formula, space group, system, functional, magnetic moment per atom [μ_B/atom]
S3Se3VZr2, #1, -, PBEsol+SOC, 0.1
AlCoMoNi, #47, -, DFT-PBEsol, 0.3
KPrS2, #166, -, DFT-HSE06, 0.5
CsTe2V, #15, -, PBEsol+SOC, 0.5
Mo2NiRu3, #187, "+6.75% shear, axes [11-20] and [1-100]", DFT-HSE06, 0.2
Mn2NbZr, #123, -, rev-vdW-DF2, 0.1
Ge4Ni2VZr, #99, at the lattice parameters of ZrTiNi2Ge4, DFT-HSE06, 0.3
Co3NPt, #221, -, vdW-DF-cx, 1.0